First-principles data

When gas-phase dissociative attachment (e + BCl2(OSiH3) → SiH3O + BCl2⁻) is calculated with B2GP-PLYP-D3(BJ)//ωB97X-D3(BJ) (remark: not checked against measurements), the thermochemical onset at 0 K is 5.20 eV. When the gas-phase reaction e + SiClI2 → SiClI + I⁺ + 2e is calculated with B2GP-PLYP-D3(BJ)//ωB97X-D3(BJ) (remark: not checked against measurements), the thermochemical onset at 0 K is 11.82 eV.